First-principles data

Compound & Space group & System & Theory & γ_surf [J m⁻²] \\
\hline
KLuS2(11-20) surface & R-3m & 6.0-Å-thick slab & PET-OMAD-S (machine-learned potential) & 0.74 \\